First-principles data

| Compound | Space group | System | Theory | Result | experimental value |
|---|---|---|---|---|---|
| CaYNiGa3 | I-4m2, tetragonal | - | PBEsol | ρ 5.51 g cm⁻³; formation energy ΔEcp relative to the most competing phases 21 meV per atom; total density of states (TDOS) at EF 0.60 per eV per atom | - |
| Al2SnS4 | Fddd, orthorhombic | - | r2SCAN+rVV10 | heat of formation -1.03 eV per atom | - |
| Ba8Bi3SbSe2 | C2, monoclinic | - | r2SCAN | ρ 5.84 g cm⁻³; formation energy ΔEcp relative to the most competing phases 4 meV per atom; cohesive energy of the solid 3.74 eV per atom | - |
| Bi2O3 | Ia-3 | - | HSE06 | heat of formation -0.98 eV per atom | Bi2O3 (α, P21/c): formation enthalpy = -571 kJ/mol (298 K) |
| WO3 | P1, triclinic | - | r2SCAN | ρ 5.88 g cm⁻³; formation energy ΔEcp relative to the most competing phases 482 meV per atom; cohesive energy of the solid 5.95 eV per atom | WO3 (P21/c): density = 7.16 g/cm³, cohesive energy = 2439.8 kJ/mol (atomisation enthalpy at 298 K) |
| TaNi2Se2 | Pnma, orthorhombic | - | r2SCAN+rVV10 | mean atomic volume 17.1 Å3/atom | - |
| HgF2·H2O | P2_1/m, monoclinic | (001) face | band alignment in G0W0 (on r2SCAN's bands) | quasiparticle ionisation energy (IE) from G_0W_0 9.91 eV; E_vac − E_CBM (G0W0, most stable face) 5.28 eV | - |
| ordered Ba1.5Sr1.5BeO4 | R32, rhombohedral | - | r2SCAN | total magnetic moment per atom 0.00 μ_B/atom | - |